Simulation summary

r²SCAN+rVV10 run on La2Co2S5 in Pbam finished: enthalpy of formation = -1.40 eV/atom
DFT-r2SCAN run on TiWN3 in Cmcm, treated as non-magnetic finished: enthalpy of formation = -0.88 eV/atom